With r2SCAN+U, we obtain for tetragonal bismuth cobaltite (P4mm) a density ρ of 7.95 g/cm³ and an E_hull (compound itself excluded from the hull) of 42 meV per atom.
Calculations on Cs₂GaReO₆ (P1̄) with r2SCAN yield a volume per atom of 21.5 Å³/atom.
Calculations on HfRuSb (F-43m) with r2SCAN+rVV10 yield a net magnetization of 0.00 Bohr magnetons per atom.
Calculations on GeNCl (Pmmn) with r2SCAN+D4 yield an enthalpy of formation of -0.34 eV/atom.
Calculations on TlPaO₄ (P4̄m2) with PBEsol yield an ε_∞ of 7.09, a lowest optical phonon frequency ω_opt(Γ) of 55 cm-1 and a highest phonon frequency at Γ with the non-analytical term correction of 590 cm-1.
Calculations on LuCoC₂ (P4/nmm) with PBEsol yield an intrinsic (phonon-limited) resistivity along the easy transport direction at 300 K of 12.41 μΩ-cm, an electrical resistivity anisotropy ratio (max/min) of 1.68 and a line resistivity at 8 nm linewidth and 300 K (square cross-section) of 30.0 μΩ-cm.
With r2SCAN, we obtain for Rb2UZrO6 (P4mm) a density ρ of 6.51 g/cm³, an E_hull (compound itself excluded from the hull) of 46 meV per atom and a cohesive energy of the solid of 6.04 eV/atom.
Calculations on Ta2NbMoAs4 (Pmm2) with rev-vdW-DF2 yield an enthalpy of formation of -0.50 eV/atom.